r2SCAN meta-GGA gives Ga8Ag3Y3 in Immm a CIELAB lightness of 82, a CIELAB red-green coordinate a* of 0.00, a b* value of 1 and a CIE 1976 a,b chroma of 1.
r2SCAN meta-GGA predicts that AgRh3Sr2Sb4 in P-4m2 has a bulk resistivity times mean free path along the axis where the product is largest of 30.5 ×10⁻¹⁶ Ω m².
r2SCAN meta-GGA gives CdPtUO6 in P-31c a Cd 4d electron count per atom (filled states) of 9.9, a normalized first moment of the occupied Cd 4d projected density of states about the VBM of -6.88 eV, a Pt 5d electron count per atom (filled states) of 7.6, a normalized first moment of the occupied Pt 5d projected density of states about the VBM of -4.05 eV, a U 6d electron count per atom (filled states) of 1.6 and a normalized first moment of the occupied U 6d projected density of states about the VBM of -4.46 eV.
r²SCAN+rVV10 gives C8H20ClLiO8 in C2/c a H–C nearest-neighbor distance of 1.09 Å, a C–O nearest-neighbor distance of 1.42 Å, an O–Cl nearest-neighbor distance of 1.44 Å and a Li–O nearest-neighbor distance of 2.03 Å.
r2SCAN meta-GGA predicts that La3Ag2Al9 in Immm has an avg. Bader charge (La) of 1.28 e, an avg. Bader charge (Ag) of -1.42 e and an avg. Bader charge (Al) of -0.11 e.
r2SCAN meta-GGA gives NbVPt6 in P4/mmm an unsigned quadrupole coupling constant (QCC) of V of 1.36 MHz and a highest-frequency V NQR line of 0.292 MHz.
r²SCAN+U gives MoCrF6 in R-3 a me* (DOS) of 6.1 m_e, an effective DOS Nc (T = 300 K) of 3.8e+20 cm⁻³, an energy separation to the next conduction band of the same spin of 0.00 eV, an exchange splitting between the conduction band minima of the two spin channels of 0.74 eV, a hole effective mass mh* of 13 m_e and a valence band DOS mass of 14 m_e.
r2SCAN meta-GGA gives GaPtMn in P-62m a reflectivity (450 nm) of 48 %, a reflectivity (550 nm) of 50 %, a reflectivity (633 nm) of 47 % and a reflectivity (650 nm) of 48 %.